{"compound": "WMoSi4", "space_group": "C2/m, #12", "method": "DFT (PBE)", "shortest distance from W to its first shell of neighbours [Å]": 2.628, "longest distance from W to its first shell of neighbours [Å]": 2.637}
{"compound": "WMoO6", "space_group": "P4cc", "system": "-1.5% biaxial strain in the (100) plane", "method": "DFT (PBEsol)", "remark": "doubtful", "shortest distance from W to its first shell of neighbours [Å]": 1.755}
{"compound": "WSTe", "space_group": "Pm, #6", "method": "r²SCAN+D3(BJ)", "shortest distance from W to its first shell of neighbours [Å]": 2.402, "longest distance from W to its first shell of neighbours [Å]": 2.914}
{"compound": "W4SSe7", "space_group": "Pm", "method": "PBE+D3(BJ)", "shortest distance from W to its first shell of neighbours [Å]": 2.410, "longest distance from W to its first shell of neighbours [Å]": 2.543}
{"compound": "W3Mo2", "space_group": "C2/m, #12", "method": "r2SCAN meta-GGA", "shortest distance from W to its first shell of neighbours [Å]": 2.739, "longest distance from W to its first shell of neighbours [Å]": 2.744}
{"compound": "WPt6Al6", "space_group": "Cm, #8", "method": "DFT (PBEsol)", "shortest distance from W to its first shell of neighbours [Å]": 2.621, "longest distance from W to its first shell of neighbours [Å]": 3.402}
{"compound": "W4Se5S3", "space_group": "Cm, #8", "method": "PBE+D3(BJ)", "shortest distance from W to its first shell of neighbours [Å]": 2.401, "longest distance from W to its first shell of neighbours [Å]": 2.541}
{"compound": "WMo3N4", "space_group": "P2/m, #10", "method": "DFT (PBEsol)", "shortest distance from W to its first shell of neighbours [Å]": 2.155, "longest distance from W to its first shell of neighbours [Å]": 2.156}
{"compound": "NbWSi4", "space_group": "P21/m, #11", "method": "DFT (PBEsol)", "shortest distance from W to its first shell of neighbours [Å]": 2.623, "longest distance from W to its first shell of neighbours [Å]": 2.668}
{"compound": "WTiV2O8", "space_group": "P2/m, #10", "method": "DFT (PBE)", "shortest distance from W to its first shell of neighbours [Å]": 1.928, "longest distance from W to its first shell of neighbours [Å]": 2.017}
{"compound": "Ta2WMoS8", "space_group": "Cm, #8", "method": "PBE+D3(BJ)", "shortest distance from W to its first shell of neighbours [Å]": 2.416, "longest distance from W to its first shell of neighbours [Å]": 2.421}
{"compound": "WMoS4", "space_group": "C2/m, #12", "method": "PBE+D3(BJ)", "shortest distance from W to its first shell of neighbours [Å]": 2.400, "longest distance from W to its first shell of neighbours [Å]": 2.405}
{"compound": "WMo3", "space_group": "P2/m, #10", "method": "r2SCAN meta-GGA", "shortest distance from W to its first shell of neighbours [Å]": 2.733, "longest distance from W to its first shell of neighbours [Å]": 2.739}
{"compound": "α-WO3", "space_group": "P4/nmm, #129", "system": "under biaxial strain of -3% in the (110) plane", "method": "DFT (PBE)", "remark": "doubtful", "shortest distance from W to its first shell of neighbours [Å]": 1.753}
{"compound": "W4S5Se3", "space_group": "Cm, #8", "method": "PBE+D3(BJ)", "shortest distance from W to its first shell of neighbours [Å]": 2.398, "longest distance from W to its first shell of neighbours [Å]": 2.530}
{"compound": "Ti2W3Cu", "space_group": "C2, #5", "method": "DFT (PBEsol)", "shortest distance from W to its first shell of neighbours [Å]": 2.620, "longest distance from W to its first shell of neighbours [Å]": 2.933}